* non-crystalline Ga-Zn oxide of metal composition Ga:Zn = 1:1, Zn atom (bonded to 4 O; 2.62 Å from the defect) at an O vacancy (charge +2; the missing O was bonded to 1 Ga and 3 Zn; nearest metals Ga at 2.5 Å, Zn at 2.6 Å, Zn at 2.7 Å, Zn at 2.8 Å and Ga at 3.6 Å): HSE06 on r2SCAN geometries (remark: such values missed their lab check; a learned potential made the glass; includes a lasting rearrangement of the glass) zinc-67 quadrupolar coupling C_Q -20.5 MHz
* amorphous In-Ga-Zn oxide (In:Ga:Zn = 2:2:1), O atom (bonded to 1 In, 1 Ga and 2 Zn at 1.91 to 2.14 Å), defect-free, quenched sample 1: DFT-r2SCAN (remark: such values missed their lab check; a learned potential made the glass) ¹⁷O quadrupolar coupling constant C_Q 1.96 MHz, quadrupolar asymmetry parameter η_Q 0.79
* bare Mo(110), full inhibitor layer of methoxytrimethylsilane (bound by SiMe3(OMe) → SiC4H11O* + ½ H2), 1.54 nm² cell, 2.6 molecules per nm²: rev-vdW-DF2//r2SCAN+rVV10 (remark: r2SCAN+rVV10 missed its lab check on layers' densities and losses) mean ΔE_rxn per molecule -1.05 eV, adsorption reaction energy of the weakest-bound molecule in the layer (negative = exothermic) -0.96 eV
* a-SiO2 (4.1 OH/nm²), reaction [C11H19O2]* + Ru(EtCp)2 → EtCp* + [C11H19O2]Ru(EtCp) (Ru(EtCp)2 = bis(ethylcyclopentadienyl)ruthenium) at a full inhibitor layer of 2,2,6,6-tetramethyl-3,5-heptanedione (enol) (bound by Hthd + OH* → C11H19O2* + H2O; 1.4 per nm²), lateral cell area 1.45 nm², under 10 Pa of gas: transition-state theory on optB88-vdW//r2SCAN+rVV10 (remark: not checked against measurements; a structure isn't fully relaxed; from a constrained structure, not a true saddle; one patch of a glass that a learned potential made; the final products' energy is unknown; the reference layer relaxed to a lower form; the slab has a lower form; with estimated vibrations) log10(net TOF / s⁻¹) at 150 °C, without competing reactions -85.1, log10(net TOF / s⁻¹) at 250 °C, without competing reactions -69.5, log10(net TOF / s⁻¹) at 350 °C, without competing reactions -58.8
* Si-Ge bond breaking by F⁻(aq) in SiGe modeled as a SiH2(OH)-GeH3 cluster, with 3 extra explicit water molecules and 1 M etchant, via an associative route: ωB97M-V/C-PCM//B3LYP-D4 (remark: this method missed its lab check; rough, as its top isn't a saddle; ωB97M-V's barriers for Ge and SiGe are far above those from measured etch rates) Gibbs free energy barrier at 25 °C (largest rise from the reactants or any preceding minimum) 46.0 kJ/mol, log10 of the per-bond transition state theory rate in s⁻¹ at 25 °C in 1 M etchant 4.7
* amorphous Si3N4 slab terminated by NH2 (4.3 nm⁻²) and NH (4.3 nm⁻²), C atom (bonded to 3 H and N; one of 2 alike) of intact adsorbed HNMe2, θ = 0.86 nm⁻²: r2SCAN+rVV10 (remark: one small patch, and a learned potential made the glass; the surface is metastable, as it has a lower form) minimum C–H bond length 1.09 Å, longest C–H bond length 1.10 Å, r(C-N) 1.47 Å, height relative to the topmost heavy atom of the surface before adsorption 0.3 Å
* Si_Ta defect 4.0 Å beneath the Al-terminated (110) surface of Al3Ta, Si moves off-site on relaxation: BEEF-vdW on rescaled rev-vdW-DF2 geometries (remark: the same calculation in rev-vdW-DF2 missed its lab check on pure metals) reaction energy ΔE for host + Si(s) → Si-substituted host + Ta(s) 2.40 eV
* InGaZnO4 (amorphous, low density, 5.24 g/cm³), O atom (bonded to 1 In and 2 Ga; 2.90 Å from the defect) at interstitial H (charge +1; as a hydroxyl; nearest metals Zn at 2.4 Å, In at 2.6 Å, In at 2.9 Å, In at 3.1 Å and Ga at 3.2 Å): HSE06 on r2SCAN geometries (remark: such values missed their lab check; a learned potential made the glass) ¹⁷O quadrupolar coupling constant C_Q 3.10 MHz
* reaction Ru(tmm)(CO)3* → Ru(CH2C(CH)CH2)(CO)3* + H* on Al-terminated RuAl(100), tmm: trimethylenemethane: harmonic transition-state theory on RPBE//rev-vdW-DF2 log10 of the forward rate constant in s⁻¹ at 200 °C -0.9, log10 of the forward rate constant in s⁻¹ at 300 °C 1.5, log10 of the forward rate constant in s⁻¹ at 400 °C 3.2, log10 of the reverse rate coefficient in s⁻¹ per surface site at 300 °C, for unit coverages of the reacting species -9.6, log10 of the probability of reaction per surface impingement from the gas at 300 °C -14.3
* Pd (Fm-3m), coherent twin boundary on (111): RPBE on r2SCAN geometries (remark: not checked against measurements) fault energy per unit area 62.0 mJ/m²
* gas-phase reaction GaMe2Cl + HF → GaMeFCl + CH4: transition-state theory on ωB97M-V//PBE0-D3(BJ) (remark: not checked against measurements; the barrier from the reactants' complex may be much higher) log10(k′/s⁻¹), with k′ the pseudo-first-order rate constant at 100 Pa co-reactant and 200 °C -1.2, log10(k′/s⁻¹), with k′ the pseudo-first-order rate constant at 100 Pa co-reactant and 300 °C -0.4, log10(k′/s⁻¹), with k′ the pseudo-first-order rate constant at 100 Pa co-reactant and 400 °C 0.1
* gaseous MnBr3⁺, sextet, rearranged, cation of: manganese tribromide: ωB97X-D3(BJ) vibrational zero-point energy 0.063 eV
* non-crystalline In-Ga oxide of metal composition In:Ga = 1:1, Ga atom (bonded to 5 O at 1.89 to 2.09 Å), melt-quench model no. 3, without defects: r2SCAN with semicore states (remark: such values missed their lab check; a learned potential made the glass) gallium-71 quadrupolar coupling C_Q -14.3 MHz
* a-HfO2 (6.7 OH/nm²), reaction O-[C3H9Si]* + HfI4 → O-HfI3* + [C3H9Si]I at a full inhibitor layer of (dimethylamino)trimethylsilane (bound by SiMe3(NMe2) + H* → SiC3H9* + C2H7N; 2.5 per nm²), lateral cell area 1.19 nm², under 10 Pa of gas: transition-state theory on r2SCAN+rVV10 (remark: not checked against measurements; from a constrained structure, not a true saddle; one patch of a glass that a learned potential made; with estimated vibrations) Arrhenius parameter E_a for the rate constant from the adsorbed state at 250 °C 0.89 eV, log10 of the frequency factor for reaction of the adsorbed molecule in s⁻¹ at 250 °C 13.1, log k (base 10, k in s⁻¹) for the surface reaction from the adsorbed state at 250 °C 4.5, log10 of the reactive sticking coefficient at 250 °C -5.2
* the gas-phase reaction As(NHtBu)3 → As(NHtBu)2 + NHtBu: a collision-limit estimate on r2SCAN-D4//PBE0-D3(BJ) (remark: not checked against measurements) log10(k∞,max/s⁻¹) at 200 °C -5.4, log10(k∞,max/s⁻¹) at 300 °C -0.7, log10(k∞,max/s⁻¹) at 400 °C 2.7
* titanium (P6_3/mmc), glide on (10-10) with slip vector 1/3[-12-10], compressed by 3% perpendicular to the plane, with the work term for that constant stress included: LDA on r2SCAN geometries (remark: not checked against measurements) unstable stacking energy, atoms relaxed only perpendicular to the fault plane 306 mJ/m²
* oxidative addition reaction IrH(CO)3 + H2O → IrH2(OH)(CO)3 in the gas phase: transition-state theory with Eckart tunneling on r2SCAN-D4//ωB97X-D3(BJ) (remark: the same calculation in ωB97M-V missed its lab check on rates; may be far slower at low pressure) log₁₀ of the second-order rate constant (cm³ molecule⁻¹ s⁻¹) in the infinite-pressure limit at 100 °C -29.6, log₁₀ of the second-order rate constant (cm³ molecule⁻¹ s⁻¹) in the infinite-pressure limit at 200 °C -26.3, log₁₀ of the second-order rate constant (cm³ molecule⁻¹ s⁻¹) in the infinite-pressure limit at 300 °C -24.0, log₁₀ of the second-order rate constant (cm³ molecule⁻¹ s⁻¹) in the infinite-pressure limit at 400 °C -22.4
* freestanding (001)-oriented brookite (Pbca) TiO2 film 6 cation layers thick, hkl in the 9.2 × 5.4 × 5.1 Å cell setting, 2 NH3/50 Å² adsorbed on each face: one-shot HSE06 on r2SCAN+rVV10 orbitals and geometries (remark: not checked against measurements; sensitive to the arrangement of H; the k-mesh can miss a band edge) ionisation energy I (mean of top and bottom faces) 6.87 eV
* one Ga atom on free-standing monolayer 1H-MoSe2 with two Se vacancies, one in each face and as close as they can be, at the transition state for passing through: r2SCAN+rVV10 out-of-plane distance from the center plane of the sheet 0.00 Å, q_Bader(Ga) -0.12 e, Hirshfeld magnetic moment of Ga 0.01 μ_B, spin moment of the whole cell (N↑ − N↓) 1 μ_B, nearest-neighbour Ga–Mo distance 2.31 Å, deformation energy of the sheet 3.64 eV
* a single Ir adatom at an A step (with a square microfacet) of Cu(111): r2SCAN+rVV10 (remark: the adatom is metastable, as it's lower once it enters or rearranges the surface) E(step foot) − E(terrace) -1.344 eV
* surface reaction Ir(CH2CHCH2)2(CH2CHCH)(a) → Ir(CH2CHCH2)2(a) + CH2CHCH(a) over Si-terminated IrSi(011) (axes b < a < c): optB88-vdW//rev-vdW-DF2 (remark: this method puts whole depositions too far uphill) ΔE_rxn (species adsorbed separately) -0.62 eV
* the product complex of the gas-phase abstraction WF6 + H → WF5 + HF, doublet: ωB97X-D3(BJ) tungsten–fluorine distance for the bond that the reaction cleaves 2.31 Å, tungsten-fluorine bond order from Mayer analysis for the bond that the reaction breaks 0.25, H-F internuclear distance for the bond formed in going from reactants to products 0.94 Å, Mayer bond order of the H–F bond formed in the reaction 0.90
* interstitial H in amorphous In-Ga-Zn-O with an In:Ga:Zn atomic ratio of 4:1:1, S5 (174-atom structural model): DFT-r2SCAN (remark: a learned potential made the glass; not checked against measurements; the RPA puts such levels lower in energy; corrected for the glass's own relaxation) depth of the (+1/-1) level below the conduction band edge with each charge state at its most stable site and only the hydride counted at -1 -1.06 eV
* clean TiN(100), reaction pyridine → C5H4N* + H* (by C-H scission, with the H going to the surface's N), lateral cell area 1.16 nm², under 10 Pa of gas: transition-state theory on rev-vdW-DF2//r2SCAN+rVV10 (remark: this method missed its lab check on sticking probabilities; its electronic state is in doubt; the product can fall back, so it assumes a further step that takes 1 s; with estimated vibrations) log10(net TOF / s⁻¹) at 150 °C, without competing reactions -12.7, log10(net TOF / s⁻¹) at 250 °C, without competing reactions -12.8, log10(net TOF / s⁻¹) at 350 °C, without competing reactions -12.8, log10(net TOF / s⁻¹) at 450 °C, without competing reactions -12.7